Formula, Space group, System, Functional, Remark, Result
WBe16Sn7Ge8As32, No. 81, -, r²SCAN, -, compression modulus 73 GPa
CdGeO3 ilmenite, No. 148, -, r2SCAN+U, -, compression modulus 176 GPa
SrLaAuSi3, Fmmm, -, r²SCAN, -, net magnetization 0.0 μ_B/atom
Mg8GaSb7F40, P1, (101) surface, r²SCAN, -, surface energy 0.5 J m-2
Ba3Si2As4, No. 15, (001) slab, "DD-RSH-CAM, as a correction to r2SCAN", -, electron affinity (EA) from the DD-RSH-CAM hybrid functional 2.69 eV; DD-RSH-CAM ionization potential of the most stable surface 4.15 eV
Hf2C, No. 227, NSP calculation, r²SCAN, -, mean atomic volume 16 Å³ per atom
Zr2Fe3Al, No. 194, -, "r2SCAN, by a search for non-collinear orders", -, total magnetization from a noncollinear calculation 0.00 μB per formula unit
NiGeSi, No. 216, "(331) slab, NSP calculation", RPBE, -, surface energy 0.8 J m-2
Fe2Ni3, C2/m, -, r2SCAN+rVV10, -, mean atomic volume 11 Å³ per atom
beta-Rh2As, -, P_i, r²SCAN, with the framework broken, E_b of one added P atom -0.56 eV
Ti(CO3)2, No. 14, -, r2SCAN+rVV10, -, D_calc 2.87 g/cm^3; formation energy ΔE_cp relative to the most competing phases 41 meV atom⁻¹; atomisation energy per atom 6.17 eV per atom
BeO, F-43m, (110) surface, r²SCAN, -, surface energy 1.7 J m-2